YScTa$_{2}$Ir$_{4}$SbP$_{3}$ in Pm, monoclinic by HSE03 => calculated electronic band gap 0.86 eV
AgAlS$_{2}$ in R$\bar{3}$m, rhombohedral, (10$\bar{1}$0) face, 10.1 Å film by HSE06 => calculated electronic band gap 0.16 eV [experiment: bulk AgAlS2 (chalcopyrite, I-42d): band gap = 3.13 eV]
As$_{2}$PTe$_{3}$ in Cm, monoclinic by r²SCAN+D3(BJ) => calculated electronic band gap 0.00 eV
Ag3ZnIn3 in P63/mmc, (0001) surface, 4.5 Å film by HSE06 => calculated electronic band gap 0.00 eV